At the HSE06 ΔSCF on r2SCAN+rVV10 geometries level, an As atom (bonded to 3 H, and to Si of the surface) of intact adsorbed AsH3 on clean Si(100)-p(2×2) with buckled dimers (adsorbed at an areal density of 0.85/nm²) (remark: its lab check passed, but had no case like this; its calibration, in a metal, may not carry over; at best metastable, as a reacted form is lower) shows a core-level As 3d5/2 binding energy (from the vacuum level of the adsorbate-free surface, calibrated to one measured line) of 48.71 eV.